DFT results

Calculations on the cyclo-C(CH2CH3)CH2CH2CH2CH adsorption structure on Mo(110) with detailed balance with unit sticking on r²SCAN+rVV10//rev-vdW-DF2 (remark: the same calculation in rev-vdW-DF2 missed its lab check on binding energies) yield a base-10 logarithm of the desorption rate constant in s⁻¹ at 200 °C of -2.9, a base-10 logarithm of the desorption rate constant in s⁻¹ at 300 °C of 0.8 and a base-10 logarithm of the desorption rate constant in s⁻¹ at 400 °C of 3.4.

Calculations on adsorbed SiF2 on Ru(0001) with detailed balance with unit sticking on optB88-vdW//rev-vdW-DF2 (remark: the same calculation in rev-vdW-DF2 missed its lab check on binding energies) yield a base-10 logarithm of the desorption rate constant in s⁻¹ at 200 °C of -11.3, a base-10 logarithm of the desorption rate constant in s⁻¹ at 300 °C of -6.5 and a base-10 logarithm of the desorption rate constant in s⁻¹ at 400 °C of -3.1.